Calculated properties

DFT (r2SCAN) run on As4AuCa2Pd3 (P-4m2) finished: absorption cross section per unit volume of a small sphere in water from 400 to 700 nm = 27 μm²/μm³, absorption cross section per unit volume of a small sphere in water from 700 to 1350 nm = 5.2 μm²/μm³
DFT (r2SCAN) run on Y3CuSn2 (Pnma) finished: DOS at E_F with SOC = 0.57 per eV per atom
hybrid DFT (HSE06) run on BiF6Fr (R-3) finished: calculated bandgap = 5.14 eV
r2SCAN + SOC run on LiCaVO4 (Cmcm) finished: hole-band spin splitting = 0.00 meV, linear-in-k valence-band spin-splitting parameter = 0.00 eV Å, spin splitting of the conduction band = 0.00 meV, k-linear conduction-band spin-splitting coefficient = 0.00 eV Å
DFT (r2SCAN) run on AlCo2Ta (Fm-3m) finished: reflectivity (450 nm) = 52 %, reflectivity (550 nm) = 50 %, reflectivity (633 nm) = 44 %, reflectivity (650 nm) = 43 %
r2SCAN+rVV10 run on Cl6InSb (P3) finished: m_h* (ab plane) = 2.8 mₑ, hole mass parallel to the c-axis = 1.3 mₑ
DFT (r2SCAN) run on NiYZr2 (P4mm) finished: heat of formation = -0.13 eV atom⁻¹
r2SCAN+rVV10 run on Cs2InNaP2 (Ibam) finished: Na quadrupolar coupling magnitude = 2.68 MHz, highest-frequency Na NQR line = 1.35 MHz, EFG tensor eigenvalue V_zz for In = -0.74 ×10²¹ V/m², η_Q(In) = 0.77, In quadrupolar coupling magnitude = 13.9 MHz, highest-frequency In NQR line = 2.19 MHz
DFT (r2SCAN) run on Ga5Ge2Y4 (P2/m) finished: imaginary part of the dielectric constant due to interband transitions at 0.5 eV = 55, imaginary part of the dielectric constant due to interband transitions at 0.75 eV = 41, imaginary part of the dielectric constant due to interband transitions at 1 eV = 32, imaginary part of the dielectric constant due to interband transitions at 1.25 eV = 24, imaginary part of the dielectric constant due to interband transitions at 1.5 eV = 18, imaginary part of the dielectric constant due to interband transitions at 2 eV = 16
hybrid DFT (HSE06) run on C19H13CoNO5 (C2/c) finished: calculated bandgap = 2.85 eV
DFT (r2SCAN) run on FeRh5 (Cmmm) (remark: metallic, and in good metals electrons carry most of the heat) finished: B/G = 1.91, longitudinal wave velocity = 6.09 km s⁻¹, speed of sound (transverse waves) = 3.38 km s⁻¹, Debye-averaged speed of sound = 3.77 km s⁻¹, Debye temperature = 471 K, glass limit of κ_lat = 1.3 W/(m K)
r2SCAN+U run on Br9Cs3Pu2 (P-3m1) finished: largest sphere-integrated spin magnetisation = 4.76 μ_B